Calculated properties

Q: What does DD-PBE0 on HSE06 geometries give for interstitial Mn in diamond cubic Si (space group Fd-3m) (charge 0, spin 3/2, about C3v symmetry, nucleus: Si with 4 Si at 2.36 to 2.42 Å and 1 Mn at 2.70 Å, 2.7 Å from the atom with the most spin, mean of 3 alike)?
A: The local spin population from Voronoi analysis is 0.001 electrons.